Computed values

We ran LDA on Si-substituted Pca2₁ HfO2, 6.25% of cation sites ((001) film at -1% biaxial strain, one quasi-random Hf30Si2O64 cell, uniform polarization reversal with oxygen crossing the cation planes, through Pbcm) (remark: the same calculation in r2SCAN+rVV10 missed its lab check; real films switch at far lower fields) and found that its forward intrinsic coercive field (maximum-slope estimate from the switching path) is 20.1 MV/cm and its intrinsic coercive field from max. dE/dP along the path, backward switching is 20.3 MV/cm. When polar orthorhombic (Pca21) ZrO2 with In on 12.5% of the cation sites and Nb on 12.5% of the cation sites (stress-free, one quasi-random Zr24In4Nb4O64 cell, uniform polarization reversal with the polar and spacer layers swapping roles) is calculated with r2SCAN (remark: the same calculation in r2SCAN+rVV10 missed its lab check; real films switch at far lower fields), the forward intrinsic coercive field (maximum-slope estimate from the switching path) is 7.6 MV/cm and the intrinsic coercive field from max. dE/dP along the path, backward switching is 7.7 MV/cm. We ran PBEsol on Gd,Ta-codoped polar orthorhombic ZrO2 (Pca2₁) with 12.5% Gd and 12.5% Ta on the cation sites (stress-free, one quasi-random Zr24Gd4Ta4O64 cell, uniform polarization reversal with oxygen crossing the cation planes, through Pbcm) (remark: the same calculation in r2SCAN+rVV10 missed its lab check; real films switch at far lower fields) and found that its forward intrinsic coercive field (maximum-slope estimate from the switching path) is 14.1 MV/cm and its intrinsic coercive field from max. dE/dP along the path, backward switching is 15.1 MV/cm. When zinc-doped Hf0.5Zr0.5O2 in the polar Pca2_1 phase, Zn on 3.12% of cation sites with compensating V_O on 1.56% of O sites (stress-free, one quasi-random Zr16Hf15ZnO63 cell, uniform polarization reversal through the tetragonal structure) is calculated with r2SCAN (remark: the same calculation in r2SCAN+rVV10 missed its lab check; real films switch at far lower fields), the forward intrinsic coercive field (maximum-slope estimate from the switching path) is 10.7 MV/cm and the intrinsic coercive field from max. dE/dP along the path, backward switching is 10.0 MV/cm.